crystal	space group	system	method	result
CoNiSi4	R-3m	[1-100] axis strained uniaxially by +0.5%	SevenNet-0 (machine-learned potential)	atomic volume 13 Å³ per atom
Ba3Ru2O7	I4/mmm	-	SevenNet-0 (machine-learned potential)	E_form -1.9 eV/atom